VMo3Te8 (Pm), phosphorus incorporated on the tellurium sublattice (site 4 of 8), site fraction 1/16 | r2SCAN+D3(BJ) | lattice parameter along the a axis 6.366 Å | b 3.485 Å | cell parameter along the c axis 13.30 Å | average bond length at the dopant site (3 nearest neighbors) 2.358 Å | relative change in volume per atom -1.591 %
SrNiO2(0 0 1) surface (Cmcm), 7.4 Å thick | r²SCAN | conduction band minimum below the vacuum level 2.59 eV
Cd2HgSTe2 (Imm2), (010) surface, 8.9 Å film | r2SCAN+rVV10 | E_vac − E_VBM 5.52 eV
MgSnBi2 (R3m), neutral bismuth vacancy (next to 3 Mg and 1 Sn), 28 atoms/cell | GGA-PBE | electronic density of states near the Fermi level (within about 0.4 eV) 0.260 states/eV per atom
NbIrSi(0 0 1) surface (Pnma), 10.9 Å thick | GGA-PBEsol | specific surface energy 3.13 J m-2
Si2CGe (Cm), neutral germanium vacancy (site 2 of 3), 36 atoms/cell | PBE+D3(BJ) | electronic density of states near the Fermi level (within about 0.4 eV) 0.167 states/eV per atom
CdPSe3 (R-3), sulfur incorporated on the phosphorus sublattice, x_S = 25% | r2SCAN+D3(BJ) (remark: doubtful: the moment doesn't fit the electron count, so bands are partly filled on this k-mesh) | net μ_spin per cell 0.875 μB | largest single-site spin moment (m_max) 0.169 μB
MgCdZnO3 (Cm), neutral oxygen vacancy (next to 2 Cd, 1 Mg and 1 Zn), 36-site supercell, all Δμ = 0 relative to the elemental phases | r²SCAN | formation energy E_f 3.33 eV